Computed values

Compound, System, Theory, Remark, Result
slab of GaN with SiO2-covered polar faces, N atom (bonded to 1 Si at 1.77 Å and 3 Ga at 1.94 to 2.00 Å; bonded to the added Si; 1.5 Å into the GaN from the interface at the Ga face (0001) of GaN) at a Ga dangling bond (backed by three N) with Si in place of the Ga (charge +1; spin moment 1 μB; 0.8 Å into the GaN from the interface at the Ga face (0001) of GaN) in a stack, PBEsol ΔSCF on HSE06 geometries, atoms' shifts narrowly missed their lab check; one small model of the interface, "N 1s core-level shift in the initial-state approximation, with respect to the same atom in the absence of the defect 0.97 eV; final-state (screening) contribution to the N 1s binding energy shift relative to the same atom in the defect-free structure 0.01 eV"
"O-terminated TiN(111) (1 ML of O on the sites of the next N layer, with H on one third of the O atoms)", "N atom (in C12H35HfN4; bonded to H, 2 C and Hf; donating an H bond to O; one of 3 alike) of reacted Hf(NEtMe)4 (turned into C12H35HfN4 (with H3 from the slab, on O)), coverage 0.62 per nm²", r²SCAN ΔSCF on r²SCAN+rVV10 geometries, not checked against measurements; an idealized termination; other products may be lower, "initial-state part of the N 1s shift (relative to N bonded to 2 C and Hf in gaseous Hf(NEtMe)4, after adding the adsorbate-free surface's work function) 2.83 eV"
clean cubic TaN(100) in a distorted geometry, "N atom (in C6H18N3Sn; bonded to 2 C and Sn) of reacted Sn(NMe2)4 (split into C6H18N3Sn (on Ta) and C2H6N (on Ta)), coverage 0.65 per nm²", r²SCAN ΔSCF on r²SCAN+rVV10 geometries, "not checked against measurements; the thin slab distorts; the surface is metastable, as it has a lower form; the slab is probably too thin, so it may be 0.4 eV off; other products may be lower", "N 1s initial-state CLS (vs. N bonded to 2 C and Sn in gas-phase TDMASn, adsorbate-free surface work function added) 0.26 eV"
adsorbate-free Rh (111) facet, "N atom (in a molecule with no bond to the surface; bonded to 2 C and Si) of intact adsorbed SiH3(NiPr2), coverage 1.01 per nm²", r²SCAN ΔSCF on r²SCAN+rVV10 geometries, "not checked against measurements; at best metastable, as a reacted form is lower", "initial-state part of the N 1s shift (relative to N bonded to 2 C and Si in gaseous SiH3(NiPr2), after adding the adsorbate-free surface's work function) 0.93 eV"
bare C54-TiSi2(001), "N atom (bonded to 2 C and Hf; one of 2 alike) of intact adsorbed Hf(NEtMe)4, coverage 0.64 per nm²", r²SCAN ΔSCF on r²SCAN+rVV10 geometries, "not checked against measurements; the thin slab distorts; the surface is metastable, as it has a lower form", "initial-state part of the N 1s shift (relative to N bonded to 2 C and Hf in gaseous Hf(NEtMe)4, after adding the adsorbate-free surface's work function) 0.87 eV"
adsorbate-free Al (111) facet, "N atom (bonded to 2 C and Hf; one of 2 alike) of intact adsorbed HfCp(NMe2)3, coverage 0.91 per nm²", r²SCAN ΔSCF on r²SCAN+rVV10 geometries, not checked against measurements, "initial-state part of the N 1s shift (relative to N bonded to 2 C and Hf in gaseous HfCp(NMe2)3, a mean over 3 such atoms, after adding the adsorbate-free surface's work function) 1.75 eV"
Si3N4 on Si(001), N atom (bonded to 1 H at 1.01 Å and 2 Si at 1.72 to 1.73 Å; bonded to the added H; 0.4 Å into the amorphous Si3N4 from the interface) at interstitial H (charge 0; spin moment 1 μB; 0.3 Å into the Si from the interface) in a stack, PBEsol ΔSCF on HSE06 geometries, "atoms' shifts narrowly missed their lab check; one small model of the interface; the H stays a proton, with its electrons on the stack's own atoms", "N 1s core-level shift in the initial-state approximation, with respect to the same atom in the absence of the defect -0.05 eV; final-state (screening) contribution to the N 1s binding energy shift relative to the same atom in the defect-free structure 0.26 eV"